Calculated properties

ZrFe2Si2 (space group I4/mmm) / r2SCAN / width of the hyperbolic range of photon energy 0.00 eV / chroma C* 8 / lightness L* 79 / redness a* 2 / yellowness b* 8 / least plasma energy over polarisations 2.87 eV
D022 NbPd3 (space group #139) / r2SCAN+rVV10 / width of the hyperbolic range of photon energy 0.00 eV / chroma C* 9 / lightness L* 79 / redness a* 3 / yellowness b* -8 / least plasma energy over polarisations 3.65 eV
Ca2PtSr (space group #63) / r2SCAN / width of the hyperbolic range of photon energy 0.00 eV / chroma C* 16 / lightness L* 81 / redness a* -3 / yellowness b* 16 / least plasma energy over polarisations 2.16 eV
BaSrTl6 (space group #123) / r2SCAN / width of the hyperbolic range of photon energy 0.00 eV / chroma C* 7 / lightness L* 92 / redness a* 0.00 / yellowness b* 7 / least plasma energy over polarisations 6.14 eV